Computed values

Calculations on ScAlO3 perovskite [Pnma] (+3% strain along [001], no Poisson relaxation) with MACE-MPA-0 (machine-learned potential) yield an E(ε) − E(0) of 9.457 meV per atom and a stress along the uniaxial loading direction (positive for tension) of 10.47 GPa.
Calculations on Si3C2Ge [Imm2] ((001) in-plane biaxial strain of -3%, no out-of-plane cell relaxation) with GGA-PBE (remark: doubtful) yield an E(ε) − E(0) of 25.78 meV per atom.